compound, symmetry, system, functional, remark, result
Zr2TiC3, "P-3m1, No. 164", -, r2SCAN, -, volume 12.1 Å³ per atom
NaZn2BeGaSe5, P212121, -, r2SCAN, -, volume 21.7 Å³ per atom
Co16Al15B, "C2/m, No. 12", -, r2SCAN, -, volume 11.1 Å³ per atom
ordered Cs0.5Rb0.5Se, "P-62m, No. 189", -, r2SCAN+rVV10, -, density 3.79 g/cm³; energy above competing phases 22 meV/atom; cohesive energy 2.87 eV/atom
Ta2PdAl3, "P63/mmc, No. 194", He_{i}, r2SCAN, in a cell of 12 atoms, binding energy of one added He atom -4.00 eV; volume that one added He atom takes up 7.9 Å³
Ti2Ta2Mo3Si2N10, "R3m, No. 160", -, r2SCAN, -, density 7.95 g/cm³; energy above competing phases 102 meV/atom; cohesive energy 6.35 eV/atom; states at Fermi level 0.18 per eV per atom
Ni3In2Sn, "Pmma, No. 51", -, r2SCAN, -, volume 17.0 Å³ per atom
Cu2Au3Al12Si, C2/m, interstitial H, r2SCAN, -, binding energy of one added H atom -0.79 eV; volume that one added H atom takes up 4.4 Å³; change of the cell's net moment with one H atom added 0.00 μB
BaBi2O6, "P-31m, No. 162", -, vdW-DF-cx, -, net moment 0.00 μB per atom
RePtAg, P4/nmm, no spin, r2SCAN, -, volume 15.6 Å³ per atom
K2Os2O9, "P21, No. 4", -, r2SCAN, -, energy of formation -1.32 eV per atom
strontium nitride fluoride (Sr2NF), "R-3m, No. 166", -, r2SCAN, -, bulk modulus 61 GPa